We ran r2SCAN+U+rVV10 on the (211) surface of CuAu2O4 (I41/a) and found that its surface energy is 1.5 J/m².

Experimentally, GaAs (F-43m) has a surface energy of 0.87 J/m² ((110) face, fracture energy, fracture experiments). We ran r2SCAN+rVV10 on the (100) surface of zinc-blende GaAs (F-43m) and found that its surface energy is 1.1 J/m².

We ran DFT (r2SCAN) on the (001) face of scandium tungsten boride (ScW<sub>3</sub>B<sub>4</sub>) (Amm2) and found that its surface energy is 3.2 J/m².

When the (01-1) surface of Cu11Au7Si2 (P1) is calculated with DFT (r2SCAN), the surface energy is 1.2 J/m².

When a (001)-oriented NaMg<sub>2</sub>Zr<sub>2</sub>TaN<sub>6</sub> surface (Fddd) is calculated with DFT (r2SCAN), the surface energy is 1.2 J/m².

When the (110) surface of Hf2GeAs3 (P-4m2) is calculated with DFT (r2SCAN), the surface energy is 1.0 J/m².

When the (013) face of MnNi<sub>2</sub> intermetallic (Immm) is calculated with DFT (r2SCAN), the surface energy is 2.1 J/m².

When the (11-20) face of hafnium nitride (Hf<sub>7</sub>N) (P6<sub>3</sub>/mmc) is calculated with DFT (r2SCAN), the surface energy is 2.1 J/m².

We ran DFT (r2SCAN) on a (110)-oriented Li<sub>4</sub>Cu<sub>2</sub>SbAsS<sub>8</sub> surface (P1) and found that its surface energy is 0.2 J/m².

We ran DFT (r2SCAN) on the (11-23) surface of Cu4Ti3O8 (R-3m) and found that its surface energy is 1.0 J/m².

When the (10-11) face of ErScNi intermetallic (P-62m) (NSP calculation) is calculated with DFT (r2SCAN), the surface energy is 1.3 J/m².

We ran r2SCAN+rVV10 on the (10-14) face of strontium tin selenide (SrSnSe<sub>2</sub>) (R-3m) and found that its surface energy is 0.4 J/m².

We ran DFT (r2SCAN) on the (110) face of Hf<sub>6</sub>Pd<sub>16</sub>Ga<sub>7</sub> intermetallic (Fm-3m) and found that its surface energy is 1.5 J/m².

We ran DFT (r2SCAN) on a (001)-oriented Cu<sub>2</sub>Nb<sub>7</sub>TcO<sub>20</sub>F surface (Cm) (remark: may be polar) and found that its surface energy is 1.0 J/m².

When the (021) face of palladium silicide (Pd<sub>4</sub>Si) (Cmmm) is calculated with DFT (r2SCAN), the surface energy is 1.5 J/m².

We ran DFT (r2SCAN) on the (105) surface of CaPt2In7 (I4/mmm) and found that its surface energy is 0.8 J/m².

When the (111) face of NiIrSn<sub>2</sub> intermetallic (Pnnm) (NSP calculation) is calculated with r2SCAN+rVV10, the surface energy is 1.6 J/m².

When the (0001) surface of Pt4Ge (P3m1) is calculated with r2SCAN+rVV10, the surface energy is 1.1 J/m².

When the (112) surface of SmPtAl (Pnma) is calculated with DFT (r2SCAN), the surface energy is 1.4 J/m².

When a (120)-oriented Be<sub>3</sub>Hg<sub>2</sub>Si<sub>5</sub>As<sub>10</sub> surface (I-4) is calculated with r2SCAN+rVV10, the surface energy is 1.0 J/m².

When the (10-11) face of YZrRe<sub>3</sub>Ir intermetallic (P6<sub>3</sub>mc) is calculated with DFT (r2SCAN), the surface energy is 2.7 J/m².

We ran DFT (r2SCAN) on a (231)-oriented Nb<sub>11</sub>WSi<sub>11</sub>B surface (Amm2) and found that its surface energy is 1.5 J/m².

We ran DFT (r2SCAN) on the (0001) face of magnesium platinum molybdenum oxide (MgPtMoO<sub>6</sub>) (P312) (remark: may be polar) and found that its surface energy is 1.4 J/m².

When the (10-11) surface of TiNbMo (P3m1) is calculated with DFT (r2SCAN), the surface energy is 2.5 J/m².

When the (111) face of Gd<sub>7</sub>Rh<sub>17</sub> intermetallic (P-43m) is calculated with DFT (r2SCAN), the surface energy is 1.9 J/m².

We ran r2SCAN+rVV10 on a (13-3)-oriented Hg<sub>3</sub>SeS<sub>2</sub> surface (Cc) and found that its surface energy is 0.3 J/m².

We ran DFT (r2SCAN) on the (321) face of nickel zinc germanide (Ni<sub>4</sub>Zn<sub>3</sub>Ge) (Im-3m) (NSP calculation) and found that its surface energy is 1.6 J/m².

We ran DFT (r2SCAN) on the (102) surface of ZnGaAl2SiN5 (P21) and found that its surface energy is 2.0 J/m².

We ran r2SCAN+rVV10 on a (01-15)-oriented Mg<sub>4</sub>Zn<sub>2</sub>As<sub>2</sub>Te<sub>3</sub> surface (R-3m) and found that its surface energy is 0.7 J/m².

When the (100) surface of Cs2GaAlSe4 (C2) is calculated with DFT (r2SCAN), the surface energy is 0.2 J/m².

When a (001)-oriented MgAlTaWN<sub>4</sub> surface (Pmn2<sub>1</sub>) is calculated with DFT (r2SCAN) (remark: may be polar), the surface energy is 2.8 J/m².

We ran DFT (r2SCAN) on the (001) face of zirconium gallium antimonide (Zr<sub>2</sub>GaSb<sub>3</sub>) (P-4m2) and found that its surface energy is 0.8 J/m².